Calculated properties

- thermal-mode ALD Ru on Ru(0001) (precursor: Ru3(CO)12, co-reactant: CH3OH), doses: 10 Pa for 2 s then 100 Pa for 10 s, with 5 s purges: a mean-field microkinetic model on optB88-vdW//rev-vdW-DF2 (worse than guessing on published processes) (remark: this model missed its lab check; the model has no sink for the precursor's carbon, so any that stays limits growth; unlimited, CVD-like growth from an endless supply of gas, with solid C favoured) net growth per cycle of ruthenium at a deposition temperature of 100 °C 2.2 atoms/nm², net growth per cycle of ruthenium at a deposition temperature of 200 °C 3000 atoms/nm², net growth per cycle of ruthenium at a deposition temperature of 300 °C 180000 atoms/nm², net growth per cycle of ruthenium at a deposition temperature of 400 °C 140000 atoms/nm²